Computed values

Formula	Symmetry	System	Theory	Surface energy σ [J m-2]
CuZn2GaS4	I-42m	(110) surface	r2SCAN+rVV10	0.7
NdAlGe (101) surface	No. 109	-	r²SCAN	1.2
LiGaCl4	P21/c	(100) surface	r²SCAN	0.1
YCuSb2 (001) surface	No. 129	-	r²SCAN	0.7